First-principles data

r2SCAN gives PbAg2GeS2Se2 in C2, no. 5 a calculated band gap of 1.13 eV.
LDA gives Cd2Hg2ZnSe5 in R3m a volume of 26.5 Å³ per atom.
r2SCAN predicts that Hg2ZrHf in P4mm, no. 99 has a DOS near EF (about ±0.2 eV) of 0.884 states/eV per atom and an average vF of 3.732 10⁵ m/s.
SevenNet-0 (machine-learned potential) predicts that Ni2Co in I4/mmm, no. 139 ((001) plane strained biaxially by +1%, remaining dimensions unchanged) has an E(ε) − E(0) of 2.900 meV atom⁻¹ and a half-trace of the in-plane stress tensor (compression negative) of 4.204 GPa.
r2SCAN predicts that GaAlMgO4 in Imma, no. 74 has a volume of 9.6 Å³ per atom.
r2SCAN+D3(BJ)-ATM predicts that Fr2NbSeI3Cl2 in Cm has an effective mass of electrons of 1.38 mₑ.
HSE06 predicts that CdCu2GeS2Se2 in Fmm2, no. 42 ((001) biaxial strain, ε = -2.4%) has a calculated lowest direct band-gap energy E_dir of 1.305 eV, an E(ε) − E(0) of 6.566 meV atom⁻¹ and a half-trace of the in-plane stress tensor (compression negative) of -2.056 GPa.
PET-OMAD-S (machine-learned potential) gives In4N3As in Pmm2 an E_f of 0.06 eV atom⁻¹.
LDA predicts that BiInSe in P21/m, no. 11 has a mh* (harmonic average over directions) of 0.398 mₑ, a Hill-averaged shear modulus GH of 10.82 GPa, a Hill-averaged Young's modulus of 28.29 GPa and an isotropic Poisson ratio (VRH) of 0.307.
PBEsol predicts that Ag2CdGeSeSTe2 in Cm has a bulk modulus K of 50 GPa.
MVS predicts that Sc2CuLiTe4 in I-42m, no. 121 has an effective mass of electrons of 1.32 mₑ.
r2SCAN+D3(BJ)-ATM predicts that Lu2MgGeO6 in R3, no. 146 (lattice fixed to that of MgIn2GeO6) has a direction-averaged optical dielectric constant of 3.821, an isotropically averaged refractive index n(λ → ∞) of 1.955 and a ne − no of -0.029.
LDA gives TaRbF3 in Pm-3m, no. 221 a min. optical phonon freq. at Γ (imag. as negative) of 80.74 1/cm.
r2SCAN gives wurtzite GaN in P63mc (+2% biaxial strain in the (11-20) plane) a min. optical phonon freq. at Γ (imag. as negative) of 141.4 1/cm, a direction-averaged optical dielectric constant of 5.584, an average lattice thermal conductivity at 300 K of 179.7 W/mK, an in-plane (⊥ c) lattice thermal conductivity at 300 K of 183.7 W/mK, a κL,c(300 K) of 171.8 W/mK and a directionally averaged lattice thermal conductivity at 300 K without isotope scattering of 239.3 W/mK. In the lab, GaN (P63mc) shows a thermal conductivity of 2 W/(cm K) (single crystal, 1e+18 carriers per cm³, in the basal plane, 298 K, n-type, laser flash). In the lab, unstrained GaN (P63mc) shows a thermal conductivity of 2 W/(cm K) (300 K) and a thermal conductivity of 200 W/(m K) (along c). In the lab, unstrained GaN (wurtzite, P63mc) shows an electronic permittivity of 5.35 (high-frequency).
PET-OMAD-S (machine-learned potential) predicts that Sn2Si3C4Ge in R3m, no. 160 (at a pressure of 4.5 GPa) has a min. optical phonon freq. at Γ (imag. as negative) of 64.38 1/cm.
PBEsol gives Mg5S4Te in R3m, no. 160 an effective mass of electrons of 0.24 mₑ.
r2SCAN predicts that PdPtFeNb in I-4m2, no. 119 (lattice fixed to that of VFePtPd) has a mean distance to the closest neighbouring atom of 2.694 Å and a Nb-site bond length averaged over the 12 nearest neighbours of 2.710 Å.
PBEsol gives Ti2ZrTaN4 in Pmm2, no. 25 a DOS near EF (about ±0.2 eV) of 0.422 states/eV per atom, a Hill-averaged shear modulus GH of 155.3 GPa, a Hill-averaged Young's modulus of 396.7 GPa, an isotropic Poisson ratio (VRH) of 0.277, a polycrystalline longitudinal sound velocity of 7.652 km s⁻¹ and a transverse acoustic velocity vT in polycrystalline form of 4.247 km s⁻¹.
r2SCAN+D3(BJ) gives AlIn4Sb3P2 in Cm, no. 8 an E_f of -0.26 eV atom⁻¹.
HSE06 gives η-Ti3N2 (remark: without LO-TO splitting) a highest Γ-point phonon frequency of 567 1/cm.
HSE12 gives CdZn2W3Ge6 in Fmmm, no. 69 a DOS near EF (about ±0.4 eV) of 0.433 states/eV per atom.
DD-RSH-CAM predicts that SnHfGe2O7 in C2 has a calculated band gap of 5.05 eV.
SCAN gives TaTi5C6 in P-3m1 a DOS near EF (about ±0.4 eV) of 0.197 states/eV per atom.
r2SCAN predicts that WV3Ta2 in R-3m, no. 166 has an E_f of -0.17 eV atom⁻¹.
HLE17 predicts that Ba6GeO8 in Fm-3m, no. 225 has a mh* (harmonic average over directions) of 1.398 mₑ.
PBEsol gives GeHfO4 in C2221, no. 20 a calculated band gap of 4.62 eV.
MGGAC predicts that ZnGeN2 in R-3m has an effective mass of electrons of 0.35 mₑ.
PET-OMAD-S+D3(BJ) (machine-learned potential) gives GaKGeSeS3 in P1, no. 1 a Hill-averaged shear modulus GH of 11.39 GPa, a Hill-averaged Young's modulus of 29.56 GPa, a highest Γ-point phonon frequency of the simulation cell of 389.8 1/cm, an energy of mixing ΔE_mix (reference states: KGaGeS4 and KGaGeSe4, both in space group I-4) of 2.511 meV atom⁻¹, an isotropic Poisson ratio (VRH) of 0.298 and a polycrystalline longitudinal sound velocity of 3.391 km s⁻¹.
MACE-MPA-0 (machine-learned potential) gives ZnNiAgSr in R3m, no. 160 a stiffness matrix element C44 of 7.44 GPa, an isotropic Poisson ratio (VRH) of 0.346, a polycrystalline longitudinal sound velocity of 3.348 km s⁻¹, a transverse acoustic velocity vT in polycrystalline form of 1.623 km s⁻¹ and an elastic Debye temperature θD of 191.2 K.
HISS gives HfNiP in P-6m2 a DOS near EF (about ±0.2 eV) of 0.407 states/eV per atom and an average vF of 5.451 10⁵ m/s.
HSE06 gives Fr2SbIBr4 in I4mm, no. 107 a bulk modulus K of 7 GPa.
PBEsol predicts that PtRh3 in I4/mmm, no. 139 has a ρλ figure of merit for basal-plane transport of 3.394 10⁻¹⁶ Ω m² and a ρ0λ along c of 3.841 10⁻¹⁶ Ω m².